Simulation summary

According to r²SCAN, ordered ZnSe0.5S0.5 (P-4m2, #115) has an ab-plane hole mass of 0.63 m0 and a hole eff. mass (c direction) of 0.74 m0.